r2SCAN+rVV10 gives Fm-3m Al (100) grown on C2/c Y2GeO5 (110) (remark: this method failed a lab check: work of separation) an ideal work of separation (W_sep) of 1.50 J/m^2.

r2SCAN+rVV10 predicts that P4/mbm Nb3B2(100) on Pm-3m LaMg(100) has an ideal work of separation (W_sep) of 2.77 J/m^2, a shortest interatomic distance across the interface of 2.70 Å and a work function difference (Nb3B2 minus LaMg) of 1.49 eV.

r2SCAN+rVV10 with HSE06 band edges predicts that a F-43m GaN (110)/P-3m1 HfS2 (0001) junction has a band offset VBM(GaN) − VBM(HfS2) of 0.578 eV and a band offset CBM(GaN) − CBM(HfS2) of 1.74 eV.

r2SCAN+rVV10 predicts that 1L-CH/1L-ZrSeS (remark: unreliable, as it has next to no gap) has an interlayer binding energy of 13.6 meV Å⁻², a van der Waals gap of 2.73 Å and a potential step due to the interface dipole of -0.409 eV.

r2SCAN+rVV10 gives Pm-3m NbIr3(110) on P42/mnm SnO2(110) (remark: this method failed a lab check: work of separation) an ideal work of separation (W_sep) of 2.08 J/m^2.

r2SCAN+rVV10 with HSE06 band edges gives P63mc ZnO(10-10) on Cmcm MgTi2O5(110) a band offset VBM(ZnO) − VBM(MgTi2O5) of 0.743 eV and a band offset CBM(ZnO) − CBM(MgTi2O5) of -1.19 eV.

r2SCAN+rVV10 predicts that P4/mmm CoPt (100) grown on Fm-3m Na2Te (110), lattice match 2 has a shortest interatomic distance across the interface of 2.67 Å and an interface dipole potential step ΔV of 1.45 eV.

r2SCAN+rVV10 with HSE06 band edges predicts that a P21/c Bi2O3 (10-1)/P-43m Cu3TaS4 (100) junction has a band offset VBM(Bi2O3) − VBM(Cu3TaS4) of -0.701 eV and a band offset CBM(Bi2O3) − CBM(Cu3TaS4) of -0.488 eV.